| formula | symmetry | experiment | theory | calculated bandgap energy Eg from HISS [eV] | calculated difference between the lowest direct and fundamental band gaps (E_dir − Eg) in HISS [eV] |
|---|---|---|---|---|---|
| monoclinic Cu2CdSnSeS3 | Cm, #8 | - | HISS | 1.43 | 0.00 |
| defect chalcopyrite mercury gallium sulfide | I-4, #82 | band gap = 2.84 eV (single crystal, photoelectric measurements) | HISS | 3.13 | 0.00 |
| orthorhombic ordered Cd0.2Zn0.8O | Cmc21, #36 | - | HISS | 2.97 | 0.00 |
| CuCd2InS4 | I-42m | - | HISS | 1.96 | 0.00 |